According to SCAN, hexagonal PtZrSi [No. 186] (remark: doubtful: it includes the strain energy of another functional's geometry) has a ΔHf of -1.28 eV/atom.

According to r²SCAN, monoclinic CdMgCa2Sr2P4 [No. 8] (+2% uniaxial strain along [100], other dimensions held) has an elastic strain energy of 2.694 meV atom⁻¹ and an axial stress under uniaxial loading (tensile positive) of 1.813 GPa.

According to MACE-MPA-0 (machine-learned potential), rhombohedral Ga6O [No. 166] has a ΔHf of -0.41 eV/atom.

According to G0W0+BSE, rhombohedral MnK2GeF6 [No. 148] (+2% biaxial strain in the (0001) plane) has a binding energy of the lowest Q = 0 exciton of 1.786 eV, an energy of the lowest optically active exciton of 4.776 eV and a RI at 589 nm (incl. excitons) of 1.585.

According to GGA-PBEsol, C15 ZrCo2 [Fd-3m] has a mean density of states in a window of roughly ±0.2 eV centred on EF of 1.238 states/eV per atom.

At the SCAN level, monoclinic HfSi6CGe6 [No. 8] (remark: doubtful: it includes the strain energy of another functional's geometry) shows a ΔHf of 0.23 eV/atom.

At the GGA-PBEsol level, Co5Cu [P2/m] shows a V/N of 10.5 Å³ per atom.

According to HSE, trigonal HfSn3S3Se5 [No. 156] (-2% biaxial strain in the (0001) plane) has an onset of the high-absorption region (α ≥ 10/μm) of 2.405 eV, a reflectance at 589 nm of 30.21 %, a refractive index n (λ = 589 nm) of 3.437, an extinction coefficient κ (λ = 589 nm) of 0.116, a refractive index n (λ = 193 nm) of 2.465 and an extinction coefficient κ (λ = 193 nm) of 2.304.